compound	system	method	remark	quadrupole coupling C_Q of ¹⁷O [MHz]
melt-quenched amorphous InGaZnO4 (quench rate 3 K/ps)	O atom (bonded to 1 In, 1 Ga and 1 Zn; 2.77 Å from the defect) at an O vacancy holding one H (charge +1; as H on metal; the missing O was bonded to 2 Ga and 1 Zn; nearest metals Ga at 1.7 Å, Zn at 1.8 Å, Ga at 2.1 Å, Zn at 3.6 Å and In at 3.6 Å)	LAK on r²SCAN geometries	such values missed their lab check; a learned potential made the glass; includes a lasting rearrangement of the glass	3.11